Crystal  Space group  Case  Method  Remark  Result
4H-SiC  -  Be_Si–Cl_C, 4H polytype, charge 0, spin 1/2, on the hexagonal site of C and the quasi-cubic site of Si, about C1 symmetry, nucleus: Cl with 3 Si at 2.21 to 2.50 Å and 1 Be at 2.23 Å, part of the defect, 2.5 Å from the atom with the most spin  r²SCAN on HSE06 geometries  the sign means little, as η is near 1  quadrupolar coupling constant CQ of chlorine-35 16.9 MHz
Mn/Al(111) (single adatom, B step, triangular microfacet)  -  -  r²SCAN+rVV10  this method missed its lab check on barriers; the adatom is metastable, as it's lower once it enters or rearranges the surface; it may sink or react before it hops  energy barrier for adatom hops across the upper terrace 0.071 eV; barrier to adatom hopping along the ascending step edge, on the lower terrace side 0.445 eV; step-descent barrier by hopping, from the upper step edge 0.269 eV; ES barrier for descent by hopping, E_saddle(step) − E_saddle(terrace) 0.261 eV; downhill exchange barrier at the step, from the upper edge 0.011 eV; ES barrier for descent by exchange, E_saddle(step) − E_saddle(terrace) 0.003 eV
reaction Ir(CH2CHCHCH2)(Cp)* → Ir(cyclo[CCHCHCHCH])(CH2CHCHCH2)* + H* on Ir(211)  -  -  harmonic transition-state theory on optB88-vdW//rev-vdW-DF2  the same calculation in rev-vdW-DF2 missed its lab check on barriers; an adsorbate's ring lies on the surface, and has nearly left its metal  log10 of the reverse rate coefficient in s⁻¹ per surface site at 300 °C, for unit coverages of the reacting species -5.8
MoP  P-6m2, No. 187  freestanding (11-20) thin film (t = 1.13 nm), thickness: 7 atomic layers, top-side adsorbate: ordered F at 5.6 atoms/nm², temperature: 300 K, transport direction: [0001]  PBEsol on rescaled r²SCAN geometries  not checked against measurements; functionals differ widely on its moments; for the clean film: very sensitive to the Fermi level  ballistic conductance relative to the clean film along the same crystal direction 1.29
zinc-blende GaP  F-43m, No. 216  H_i–H_i, charge 0, D2d symmetry, atom: the other of the defect's two H, with 1 H as neighbours  r2SCAN  -  largest eigenvalue of the on-site force-constant matrix (all other atoms held fixed) 32.1 eV/Å²; intermediate principal value of the onsite force-constant tensor Φii (all other atoms clamped) 1.99 eV/Å²; smallest eigenvalue of the on-site force-constant matrix with all other atoms held fixed 0.61 eV/Å²; H − D isotopic difference in harmonic zero-point vibrational energy (ZPVE) 60 meV
bare (0001) β-Si3N4  -  C atom (in C6H14NSi; bonded to 2 H and C, and to Si of the surface; C-C 1.54 Å, C-surface Si 1.89 Å) of reacted SiH3(NiPr2) (split into C6H14NSi (on N and Si), H (on Si) and 2 × H (on N)), adsorption density 0.67 nm⁻²  r²SCAN+rVV10  the surface is metastable, as it has a lower form; other products may be lower  interatomic distance between bonded C and H atoms 1.09 Å; height h above the top non-H atom of the adsorbate-free slab 1.4 Å
NiAl  Pm-3m, No. 221  point defect Os_Al  r2SCAN  -  q_Bader(Os) -1.36 e; Os site moment, m(Os) 0 μ_B; Ω_rel 2.2 Å3; d_min(Os-Ni) 2.55 Å; d_min(Os-Al) 2.79 Å
MoSi2  I4/mmm  B trapped at a vacancy of Mo, B next to 4 Si and 3 Mo  r²SCAN+rVV10 on rescaled r²SCAN geometries  not checked against measurements  binding energy Eb between the vacancy and the B interstitial (zero-point vibrations omitted, positive if binding is favourable) 0.65 eV; energy released when the vacancy captures an interstitial B atom (positive if exothermic, with r²SCAN zero-point correction) 0.65 eV
polar orthorhombic HfO2 (space group 29) with cation-site Sr at 3.12% and compensating O vacancies on 1.56% of the O sublattice  -  ε = +2% (biaxial), (001) film, Hf31SrO63 SQS supercell, uniform P reversal, oxygen moving across the cation planes via a Pbcm structure  r²SCAN+rVV10  this method missed its lab check; real films switch at far lower fields  forward-switching intrinsic Ec, from the steepest gradient of the energy–polarization path 17.2 MV/cm; homogeneous-switching coercive field from the path's steepest slope, backward 17.2 MV/cm
amorphous In-Ga oxide (In:Ga = 1:5)  -  O atom (neighbours Ga at 1.84 Å (which has 5 O), Ga at 1.87 Å (4 O), Ga at 1.97 Å (6 O)), defect-free, quenched sample 8, 1 eV broadening, energy scale calibrated to ZnO's measured peak  r²SCAN with a full core hole  not checked against measurements; a learned potential made the glass  O K-edge XANES peak height (absolute cross section, peak 1 of 2) 1.67 Mb; peak absorption cross section at the oxygen K edge (2nd peak out of 2) 0.99 Mb
otherwise unpassivated AlSb(110) surface  -  reaction C(CH3)3* → H* + CH2C(CH3)2(g) (β-hydride elimination; the group's β H atom goes to a surface Sb atom that is bonded to its site) at two bonded surface atoms (Al-C(CH3)3 and bare Sb), surface cell area 1.61 nm²  r²SCAN+rVV10  not checked against measurements; a lower path may exist  activation energy 1.79 eV; reverse activation barrier measured from the adsorbed final state 0.49 eV
5-layer stack of H-MoTe2 in AbA BcB CaC BcB CaC stacking  -  stacking sequence read from the bottom up, capital letters denote anions  r²SCAN+rVV10  not checked against measurements  CBM at 0.60 of Γ→K vs. vacuum (top surface) -4.021 eV; layer-projected weight of the conduction band minimum (CBM) on layer 1 from the bottom 19 %; layer-projected weight of the conduction band minimum (CBM) on layer 2 from the bottom 31 %; layer-projected weight of the conduction band minimum (CBM) on layer 3 from the bottom 24 %; layer-projected weight of the conduction band minimum (CBM) on layer 4 from the bottom 20 %; layer-projected weight of the conduction band minimum (CBM) on layer 5 from the bottom 6 %
monoclinic ZrO2  P21/c  Cl on O's site next to N on O's site, charge -1, spin 1/2, on the O site with 4 Zr at a mean 2.21 Å and the O site with 3 Zr at a mean 2.09 Å, about C1 symmetry, nucleus: N with 4 Zr at 2.13 to 2.24 Å, part of the defect, 4.81 Å from the atom with the most spin  HSE06  -  isotropic ¹⁴N hfcc -0.06 MHz; axial part b of the ¹⁴N hyperfine interaction (A∥ = a_iso + 2b) -0.02 MHz; ¹⁴N nuclear quadrupole coupling constant -0.74 MHz; asymmetry parameter of the electric-field-gradient (EFG) tensor 0.69; ∫(ρ↑ − ρ↓) dV over the atom's Voronoi cell 0.000 electrons
NiSi  Pnma, No. 62  freestanding (010) thin film (t = 3 nm), slab of 18 atomic layers, ordered H adlayer (3.5 atoms/nm²) on the top surface  r2SCAN  not checked against measurements  E_ads per H atom (vs. ½ H2, negative = exothermic, ZPE excluded) -0.52 eV
β-Ga2O3  C2/m, No. 12  Sn_Ga–V_Ga, charge -1, spin 1/2, on the Ga site with 4 O at a mean 1.84 Å and the Ga site with 4 O at a mean 1.84 Å, about Cs symmetry, nucleus: Ga with 4 O at 1.83 to 1.86 Å, 3.27 Å from the atom with the most spin, mean of 2 alike  HSE06  this charge is never the stable one; the isotropic part lacks core polarization  ⁶⁹Ga isotropic hyperfine coupling -3.52 MHz; b(⁶⁹Ga) (axial hf term, A∥ = a + 2b) 0.40 MHz
MoI4 + H2O2 → Mo(OOH)I3 + HI (gas-phase protonolysis)  -  -  transition-state theory with Eckart tunneling on PBE0-D3(BJ)//ωB97X-D3(BJ)  the same calculation in ωB97M-V missed its lab check on rates  log10 rate constant (cm3 molecule-1 s-1, 100 °C, high-P limit) -18.4; log10 rate constant (cm3 molecule-1 s-1, 200 °C, high-P limit) -17.4; log10 rate constant (cm3 molecule-1 s-1, 300 °C, high-P limit) -16.8; log10 rate constant (cm3 molecule-1 s-1, 400 °C, high-P limit) -16.3
gas-phase dissociative electron attachment e⁻ + NbCl4(OSiMe3) → NbCl4 + OSiMe3⁻  -  -  PBE0-D3(BJ)//ωB97X-D3(BJ)  not checked against measurements  thermochemical onset at 0 K 1.23 eV
bare Mo(110)  -  surface Mo atom (bonded to 10 Mo, and to 2 C of the adsorbate; 0.1 Å above the adsorbate-free surface's top heavy atom; one of 3 alike) beside intact adsorbed NiCp2, coverage 0.89 per nm²  RPBE ΔSCF on r²SCAN+rVV10 geometries  its lab check passed, but had no case like this; partly dissociated, with a bond stretched by over 18%; at best metastable, as a reacted form is lower  Mo 3d5/2 BE (vs. EF, one-point calibration to experiment) 227.77 eV; Mo 3d5/2 core-level shift with respect to the substrate line -0.13 eV
bare Si0.5Ge0.5(100) slab with surface dimers buckled in a p(2 × 2) pattern  -  C atom (bonded to H and 2 C, and to Si of the surface) of intact adsorbed Ru(EtCp)2, adsorption density 0.82 nm⁻²  r²SCAN on r²SCAN+rVV10 geometries  one random arrangement of the alloy; partly dissociated, with a bond stretched by over 18%  C Bader charge (ground state) -0.63 e; net Bader charge of the core-ionized carbon atom, core-hole charge included -1.37 e; adsorbate Bader electron gain in the core-hole state (overstates charge transfer) 0.32
cubic Y2O3  Ia-3  interstitial O, charge 0, C1 symmetry, local vibrational mode: the only one, mainly a stretch of O-O  PBEsol at r²SCAN's lattice  its lab check passed, but had no case like this  harmonic frequency 909 cm-1
a-In–Ga–Zn–O with cation ratio In:Ga:Zn = 1:3:6  -  Zn atom (neighbours O at 1.96, 1.98, 1.98 and 2.09 Å; nearest metal Zn at 2.71 Å; 2.54 Å from the defect) at an O vacancy (charge +2; the missing O was bonded to 2 Ga and 2 Zn; nearest metals Zn at 2.1 Å, Ga at 2.5 Å, Zn at 2.5 Å, Ga at 3.3 Å and Ga at 3.3 Å)  HSE06 ΔSCF on r²SCAN geometries  not checked against measurements; a learned potential made the glass; includes a lasting rearrangement of the glass; without the cell's charged background, about 0.2 eV higher per unit of positive charge  core-electron binding energy shift ΔCEBE of Zn 2p from the Zn mean in the defect-free film 0.82 eV
rutile TiO2  P42/mnm  Pd on Ti's site, charge +2, spin 1, about Cs symmetry, nucleus: Ti with 6 O at 1.82 to 2.18 Å, 2.18 Å from the atom with the most spin, mean of 2 alike  r²SCAN on HSE06 geometries  hardly checked against measurements for such a metal; a lower, rearranged state exists; in a test radical the isotropic part was over 25% off the all-electron value  A_iso(⁴⁷Ti) 1.48 MHz; A_dip(⁴⁷Ti) (A∥ = A_iso + 2A_dip) -0.06 MHz
rhombohedral YOF  R-3m, No. 166  point defect Ir_Y  HSE06  -  nearest-neighbour Ir–O distance, charge state -1 1.96 Å; Ir displacement from the ideal lattice site, charge state -1 1.11 Å; nearest-neighbour Ir–O distance, charge state -2 2.02 Å; Ir displacement from the ideal lattice site, charge state -2 1.26 Å
ζ-Nb2O5  -  point defect Cr_i  HSE06  a lower state may be missing; this method missed its lab check on levels  300 K emission peak width (FWHM) for capture of a CBM electron by the +4 charge state 0.76 eV
Co  Fm-3m, No. 225  ledge along [010] on the (100)-oriented surface, vicinal model: unreconstructed (401), single-height steps, terrace width = 6.9 Å  r²SCAN+rVV10 on rescaled PBEsol geometries  such dipoles came out smaller than the few measured ones  step dipole per period along the edge (positive values lower the work function) 0.094 D
third transition state in the aqueous cleavage of the Si-O bond of SiF3-OGa(OH)2(H2O) (a cluster model of a silicate of Ga) by HF2⁻  -  3 further explicit waters, etchant at 1 mol/L, associative path; at this point: Si-F forms and H transfer  B3LYP-D4/C-PCM  -  internuclear distance of the scissile Si–O bond to the leaving group 1.722 Å; magnitude of the imaginary frequency ν‡ 86 cm-1; Si-F distance (forming bond) 2.895 Å; attack angle relative to the bond to the leaving group 75 deg
GaMe3 adsorbed on bare zinc-blende ZnS(110)  -  0.82 intact molecules per nm²  ωB97M-V//r²SCAN+rVV10  the same calculation in r2SCAN+rVV10 missed its lab check  adsorption energy (negative if bound) -0.99 eV
interstitial Ti in organosilicate glass (SiCOH) with a methyl-to-Si ratio of 1  -  EF at midgap  r2SCAN  not checked against measurements; the glass is a bond-switching model; a higher charge may be more stable; no lower charge was tried  minimum-energy charge state q 1 e
N vacancy with added F near the interface of Si3N4 on the polar faces of GaN  -  interface 1 (Si3N4 on Ga-polar GaN(0001)), 1.4 Å into the GaN  HSE06  one site in one model; a metastable level; this method missed its lab check  +2/+1 CTL relative to the GaN VBM 2.93 eV; +1/0 CTL relative to the GaN VBM 2.31 eV
reaction 2 Cu(s) + Cu(P(CH3)3)Cp(g) → Cu3P(s) + 9/2 C(s) + 7/2 CH4(g)  -  -  optB88-vdW//rev-vdW-DF2  this method missed its lab check, putting depositions too far uphill  electronic reaction energy ΔEr -3.53 eV; Gibbs free energy of reaction at 200 °C and 1 bar partial pressure of each gas -5.01 eV; Gibbs free energy of reaction at 300 °C and 1 bar partial pressure of each gas -5.29 eV; Gibbs free energy of reaction at 400 °C and 1 bar partial pressure of each gas -5.56 eV
a-In–Ga–Zn–O with cation ratio In:Ga:Zn = 2:1:2  -  In atom (bonded to 5 O at 2.05 to 2.39 Å), pristine, quenched model 6  r²SCAN with semicore states  such values missed their lab check, which had only other elements; a learned potential made the glass  ¹¹⁵In nuclear quadrupole coupling constant (C_Q) 283 MHz
HF2⁻-mediated Al–N bond scission in the AlN model cluster Al(OH)2(H2O)-NHAl(OH)2(H2O) in water  -  3 additional explicit water molecules, 1 M etchant, pathway in which the metal first binds the incoming group  DLPNO-CCSD(T)/CBS//B3LYP-D4 plus ωB97M-V/SMD solvation  this method missed its lab check; the metal has fewer neighbors than in many solids, so may react far more easily than its film; the metal may hold too few waters; ωB97M-V's barriers on metals are below measured ones; forms with a further bridge, which can be much lower, were left out  maximum Gibbs energy rise from the reactants or any minimum to a later transition state at 25 °C 40.5 kJ mol⁻¹; base-10 logarithm of the per-bond Eyring rate in s⁻¹ at 25 °C and an etchant concentration of 1 mol L⁻¹ 5.7